Calculated properties

According to PET-OMat-S (machine-learned potential), HgZn3Se2Te2 in Pm has a ΔE_f of -0.46 eV atom⁻¹.
At the LDA level, MgRuPb2O6 in C2/m shows a calculated E_g of 0.00 eV.
According to optB88-vdW, TiInSeS in R3m (remark: doubtful: it includes the strain energy of another functional's geometry) has a ΔE_f of -1.05 eV atom⁻¹.
According to PBEsol, ZrTiZn10 in C2/m has a polycrystalline longitudinal elastic wave velocity v_l of 4.873 km s⁻¹, a transverse acoustic velocity v_T in polycrystalline form of 2.688 km s⁻¹ and an elastic Debye temperature θ_D of 363.3 K.